r2SCAN on r2SCAN+rVV10 geometries gives a free-standing HfO2 slab (parent phase: monoclinic P21/c, orientation: (-111), cation layers: 3) (with 4 × (O replaced by 2 F) on each face per 44 Å² cell) (remark: not checked against measurements) a γ_surf (mean of both faces, relative to the crystal and free HF and H2O at 0 K) of -1.18 J/m^2, an energy above the monoclinic bulk (space group P21/c), with HF and H2O referenced to the free molecules at 0 K of -533.7 meV per cation, a ΔE_rxn per O exchanged for 2 F (clean-slab reference, HF consumed, H2O formed, negative if favored) of -1.660 eV and an abs. face-to-face vacuum-level offset of 0.00 eV.